SCAN gives ordered Nb$_{0.5}$Ta$_{0.5}$Al$_3$ (#12) a theoretical E$_g$ of 0.00 eV.